DFT results

* C6H3F3 [C2/c]: r2SCAN+D3(BJ) electron effective mass 3.05 m₀
* ordered Hf0.8Zr0.2S2 [C2/m]: rev-vdW-DF2 (remark: doubtful) electron effective mass 0.59 m₀
* C6Al2Cl10N2S4 [P-1], external pressure of 1 GPa: rVV10 (remark: doubtful) electron effective mass 1.68 m₀
* AlB3N4 [Amm2]: hybrid DFT (HSE06) electron effective mass 0.61 m₀
* ScBiS3 [R3c]: SCAN+rVV10 (remark: doubtful) electron effective mass 0.74 m₀
* PdSiSe3 [C2/m]: r2SCAN+rVV10 electron effective mass 0.38 m₀
* Al3InS4F4 [P3m1]: DFT (LDA) electron effective mass 0.32 m₀
* Na2ScH5 [P4/mmm]: SCAN electron effective mass 0.90 m₀
* CO2 [Pbcn], external pressure of 2 GPa: HLE17 (remark: doubtful) electron effective mass 3.33 m₀
* K2O [Pnma]: DFT-PBEsol electron effective mass 0.37 m₀
* Zn5In2Se8 [I-4m2]: DFT-PBEsol electron effective mass 0.10 m₀
* InAl3BN5 [R3m]: mBJ electron effective mass 0.44 m₀
* C7H4Br2O [P21/m], +3% (010) biaxial strain: rVV10 electron effective mass 3.77 m₀
* In2S3 [R-3c], +5.4% shear strain between [11-20] and [1-100]: DFT-PBEsol electron effective mass 0.08 m₀
* palmierite-type Sr3V2O8, +1% (10-10) biaxial strain: DFT-PBEsol (remark: doubtful) electron effective mass 1.99 m₀
* LiAgC2 [P-6m2], +1.5% (0001) biaxial strain: HSE12 electron effective mass 0.36 m₀
* BaZrPbO5 [C2/c]: DFT (r2SCAN) electron effective mass 0.40 m₀
* ST12 Ge: DFT (r2SCAN) electron effective mass 0.10 m₀; vs lab value: Ge (Fd-3m): electron mass = 1.64 m_e (heavy electrons (larger of two masses))
* C4H12Cl2CoN20 [P4nc], external pressure of 16 GPa: hybrid DFT (HSE06) electron effective mass 2.36 m₀
* ordered Mg0.75Zn0.25O [Cmmm], with the lattice vectors of Mg3MnO4: r2SCAN+rVV10 electron effective mass 0.32 m₀
* PtS2 [P63mc]: r2SCAN+rVV10 electron effective mass 0.32 m₀
* Al2SeSCl2 [Pm], uniaxially strained by +1.2% along [010]: TASK (remark: doubtful) electron effective mass 0.46 m₀
* CsNaMnH6 [F-43m]: DFT-PBEsol electron effective mass 2.69 m₀
* La2YIn3Te6 [C2/m]: SCAN (remark: doubtful) electron effective mass 0.64 m₀
* CsLuZnF6 [P312]: DFT-PBEsol electron effective mass 0.56 m₀
* PbCd3S4 [Pm]: DFT (LDA) electron effective mass 0.32 m₀
* CaAuF5 [P-1]: rVV10 (remark: doubtful) electron effective mass 3.71 m₀
* C10H24Cu2N4O8 [P-1], external pressure of 2 GPa: r2SCAN+D4 (remark: not the ground state; doubtful) electron effective mass 4.76 m₀
* C18H16S2 [P21/c]: r2SCAN+rVV10 electron effective mass 2.61 m₀
* AlB4N5 [I-4]: hybrid DFT (HSE06) electron effective mass 0.39 m₀
* Sr3Ga2As4 [C2/c], -1.6% biaxial strain in the (100) plane: DFT-PBEsol electron effective mass 0.29 m₀
* Ga2Al3As4Sb [Imm2]: WC electron effective mass 0.08 m₀